| compound | symmetry | method | result |
|---|---|---|---|
| CsRhS2O8 | P-3, #147 | r2SCAN | electron mass (in the ab plane) 19 m_e |
| C12H4F4I2N2 | P-1, #2 | r²SCAN+rVV10 | electron mass (at 2° from a) 2.6 m_e; electron mass (at 3° from the normal to the ac plane) 8.5 m_e |
| C16H12N2O4PbS | P-1, #2 | r²SCAN+rVV10 | electron mass (at 3° from b) 3.2 m_e; electron mass (at 7° from the normal to the bc plane) 8.5 m_e |
| Tc2CuO8 | P-1, #2 | r²SCAN+rVV10 | electron mass (at 2° from a) 4.3 m_e; electron mass (at 2° from c) 47 m_e |
| PaYSr2N4 | P2/m, #10 | r2SCAN | electron mass (along [101]) 0.37 m_e; electron mass (along b) 0.39 m_e; electron mass (at 3° from [10−1]) 1.3 m_e |
| iron(III) phosphate-II | - | r²SCAN+U | electron mass (along a) 4.1 m_e |
| SnGaBrCl4 | C2/m, #12 | r²SCAN+rVV10 | electron mass (along b) 0.35 m_e; electron mass (at 17° from the normal to the ab plane) 2.2 m_e; electron mass (at 17° from a) 6.6 m_e |
| Al2SrB28 | P1, #1 | r2SCAN | electron mass (at 22° from [1−10]) 0.60 m_e; electron mass (at 17° from [110]) 1.0 m_e; electron mass (at 18° from [011]) 3.8 m_e |
| C16H12N8Zn | C2/c, #15 | r²SCAN+rVV10 | electron mass (at 7° from the normal to the ab plane) 17 m_e; electron mass (along b) 20 m_e; electron mass (at 7° from a) 45 m_e |
| FrAgCu2Cl4 | I222 | r²SCAN+rVV10 | electron mass (along a) 0.48 m_e; electron mass (along b) 0.62 m_e; electron mass (along c) 0.68 m_e |
| C8H11Cl2O2PPd | P-1, #2 | r²SCAN+rVV10 | electron mass (at 4° from b) 8.1 m_e |
| C8H7F3O | P212121, #19 | r²SCAN+rVV10 | electron mass (along a) 1.5 m_e; electron mass (along b) 3.5 m_e; electron mass (along c) 10 m_e |
| C16H14CaO8 | C2/c | r²SCAN+rVV10 | electron mass (at 18° from the normal to the bc plane) 7.1 m_e; electron mass (along b) 10 m_e; electron mass (at 18° from c) 14 m_e |
| HgZnCr2O8 | P-3m1 | r2SCAN | electron mass (in the ab plane) 3.1 m_e; electron mass (along c) 9.4 m_e |
| CaIn2Te4 | I-4 | r²SCAN+rVV10 | electron mass (in the ab plane) 0.33 m_e; electron mass (along c) 1.5 m_e |
| ZnCm6Si2S14 | P3, #143 | r2SCAN | electron mass (in the ab plane) 1.7 m_e; electron mass (along c) 1.1 m_e |